1. Ga3SbN4 (space group P3m1, trigonal): PBEsol density 6.297 g/cm³, mean distance to the closest neighbouring atom 1.975 Å, lattice parameter a 3.213 Å, lattice parameter c 11.42 Å, mean distance d_avg of the 4 nearest atoms from the Sb site 2.297 Å
2. SrLa2P2Cl2 (space group Cc, monoclinic): PBE mean atomic volume 27.2 Å³ per atom
3. ordered W0.5Mo0.5S2, two-dimensional crystal: GFN1-xTB (tight binding) calculated VBM–CBM gap 1.65 eV
4. Sn5Si2C (space group P3m1, trigonal): PBE+SOC (remark: doubtful: it includes the strain energy of another functional's geometry) E_f 0.64 eV atom⁻¹
5. Cs2AuGaCl6 (space group Fm-3m, cubic): SevenNet-0 (machine-learned potential) mean atomic volume 28.2 Å³ per atom
6. WSiO4 (space group F-43m): PBE density 3.377 g/cm³, mean distance to the closest neighbouring atom 1.674 Å, lattice parameter a 8.157 Å, mean distance d_avg of the 4 nearest atoms from the W site 1.904 Å
7. Ru, at a pressure of 2 GPa: GFN1-xTB (tight binding) lowest optical-branch frequency at the BZ center (negative for an imaginary mode) 161.3 cm⁻¹
8. PbCdSe2 (space group Cm, monoclinic): r2SCAN+rVV10 (remark: doubtful: the gap is so narrow that the bands may be inverted) conduction-band effective mass 0.46 m_e
9. 3C-SiC (space group F-43m): PET-OMat-S (machine-learned potential) Hill shear modulus 185.5 GPa, Young's modulus E in the Hill approximation 430.2 GPa, c11 384.2 GPa, c12 124.1 GPa, c44 235.3 GPa, Poisson's ratio (Hill) 0.160 [measured: shear modulus 191 GPa (β), Young's modulus 414 GPa (polycrystal, chemically vapor deposited, fully dense), C11 395 GPa (3C, single crystal), C12 142 GPa (cubic), C44 251 GPa (3C, Brillouin spectroscopy), Poisson's ratio 0.17 (β)]
10. half-Heusler MnCoTe: SevenNet-l3i5 (machine-learned potential) (remark: without LO-TO splitting) highest-frequency Γ mode without LO–TO splitting 235 cm⁻¹
11. MgZnO2 (space group R-3m), -1.5% uniaxial strain along [0001]: PBEsol static εr 15.6
12. BeHgS2 (space group R3m): GLLB-SC conduction-band effective mass 0.19 m_e
13. TiSiN2O (space group Cc, monoclinic): PBE calculated Eg^dir 2.474 eV
14. ZrSnS3Se (space group P3m1, trigonal): r2SCAN0 calculated Eg^dir 2.998 eV
15. zinc-blende GeC (space group F-43m): LDA bulk modulus 197 GPa
16. NaLiTa2Se6 (space group Cmmm): LDA average DOS within approximately ±0.2 eV of the Fermi level 0.244 states/eV per atom